DFT results

Crystal & System & Functional & Remark & Fermi level at the +2/+1 charge-state crossover, relative to the monolayer WS$_{2}$ VBM [eV] & Fermi level at the +1/0 charge-state crossover, relative to the monolayer WS$_{2}$ VBM [eV] \\
\hline
missing sulfur atom with 2 added hydrogen atoms near the monolayer-WS$_{2}$/amorphous-HfO$_{2}$ interface & 1.5 Å into the monolayer WS2 from interface 1 & r2SCAN+rVV10 & one site in one model; the passivant doesn't stay bonded at the defect; its depth differs with its charge; the same calculation in HSE06 missed its lab check & 1.13 & 1.29 \\